Simulation summary

Calculations on TiRu₃O₈ (titanium ruthenium oxide) [Immm] with r²SCAN yield a Wulff shape elongation of 1.15, a flatness of the minimum-surface-energy crystal shape of 1.21, a relative area of the most exposed facet family in the Wulff construction of 37 %, a mean specific surface energy of the Wulff polyhedron of 1.279 J/m2, a formation energy of a 5 nm nanoparticle of -1.570 eV/atom and an ECS sphericity of 0.89.
Calculations on Y₄CSe₃ [I4/mmm] with r²SCAN yield a Wulff shape elongation of 1.18, a flatness of the minimum-surface-energy crystal shape of 1, a relative area of the most exposed facet family in the Wulff construction of 40 %, a mean specific surface energy of the Wulff polyhedron of 0.61 J/m2, a formation energy of a 5 nm nanoparticle of -1.526 eV/atom and an ECS sphericity of 0.84.
Calculations on NdDyC₄ (neodymium dysprosium carbide) [C2/m] with r²SCAN yield a Wulff shape elongation of 1.44, a flatness of the minimum-surface-energy crystal shape of 1.01, a relative area of the most exposed facet family in the Wulff construction of 74 %, a mean specific surface energy of the Wulff polyhedron of 0.82 J/m2, a formation energy of a 5 nm nanoparticle of -0.216 eV/atom and an ECS sphericity of 0.80.
With r²SCAN, we obtain for thortveitite-type Ni₂As₂O₇ a Wulff shape elongation of 1.25, a flatness of the minimum-surface-energy crystal shape of 1.113, a relative area of the most exposed facet family in the Wulff construction of 36 %, a mean specific surface energy of the Wulff polyhedron of 0.75 J/m2, a formation energy of a 5 nm nanoparticle of -1.205 eV/atom and an ECS sphericity of 0.91.
With r²SCAN, we obtain for Ta₂Sb₄O₁₁ [P1̄] a Wulff shape elongation of 1.28, a flatness of the minimum-surface-energy crystal shape of 1.61, a relative area of the most exposed facet family in the Wulff construction of 47 %, a mean specific surface energy of the Wulff polyhedron of 0.316 J/m2, a formation energy of a 5 nm nanoparticle of -2.037 eV/atom and an ECS sphericity of 0.79.
Calculations on ordered Hf₀.₅Zr₀.₅N [R3̄m] with r2SCAN+rVV10 yield a Wulff shape elongation of 1.01, a flatness of the minimum-surface-energy crystal shape of 1, a relative area of the most exposed facet family in the Wulff construction of 92 %, a mean specific surface energy of the Wulff polyhedron of 1.97 J/m2, a formation energy of a 5 nm nanoparticle of -1.797 eV/atom and an ECS sphericity of 0.83.
With r2SCAN+rVV10, we obtain for CdIn₂GeAs₄ [I4̄2m] a Wulff shape elongation of 1, a flatness of the minimum-surface-energy crystal shape of 1, a relative area of the most exposed facet family in the Wulff construction of 52 %, a mean specific surface energy of the Wulff polyhedron of 0.722 J/m2, a formation energy of a 5 nm nanoparticle of -0.088 eV/atom and an ECS sphericity of 0.94.
Calculations on Cu2GeTeSe2 [Imm2] with r2SCAN+rVV10 yield a Wulff shape elongation of 1.04, a flatness of the minimum-surface-energy crystal shape of 1.033, a relative area of the most exposed facet family in the Wulff construction of 26 %, a mean specific surface energy of the Wulff polyhedron of 0.52 J/m2, a formation energy of a 5 nm nanoparticle of -0.128 eV/atom and an ECS sphericity of 0.95.
With r²SCAN, we obtain for ScInO (scandium indium oxide) [R3̄m] a Wulff shape elongation of 1.07, a flatness of the minimum-surface-energy crystal shape of 1, a relative area of the most exposed facet family in the Wulff construction of 79 %, a mean specific surface energy of the Wulff polyhedron of 0.68 J/m2, a formation energy of a 5 nm nanoparticle of -2.112 eV/atom and an ECS sphericity of 0.85.
With r²SCAN, we obtain for Ni3Pt2Sn4 [P3m1] a Wulff shape elongation of 1.13, a flatness of the minimum-surface-energy crystal shape of 1, a relative area of the most exposed facet family in the Wulff construction of 34 %, a mean specific surface energy of the Wulff polyhedron of 1.229 J/m2, a formation energy of a 5 nm nanoparticle of -0.182 eV/atom and an ECS sphericity of 0.95.
Calculations on TaNbW [Fmm2] with r²SCAN yield a Wulff shape elongation of 1.01, a flatness of the minimum-surface-energy crystal shape of 1.06, a mean specific surface energy of the Wulff polyhedron of 2.759 J/m2, a formation energy of a 5 nm nanoparticle of 0.350 eV/atom and an ECS sphericity of 0.94.
Calculations on SrErF₅ (strontium erbium fluoride) [C2/c] with r2SCAN+rVV10 yield a Wulff shape elongation of 1.12, a flatness of the minimum-surface-energy crystal shape of 1.12, a relative area of the most exposed facet family in the Wulff construction of 22 %, a mean specific surface energy of the Wulff polyhedron of 0.80 J/m2, a formation energy of a 5 nm nanoparticle of -4.397 eV/atom and an ECS sphericity of 0.93.